Crystal, Case, Functional, Remark, Binding energy (positive if bound) relative to 2 separate atoms of interstitial H 3.2 Å into the amorphous SiO2 (Fermi level at the CBM of monoclinic HfO2) [eV]
V_O–2H complex near the interface of m-HfO2(001) on a-SiO2, "interface 1, 0.2 Å deep in the monoclinic HfO2", HSE06, one site in one model; not checked against measurements, 1.69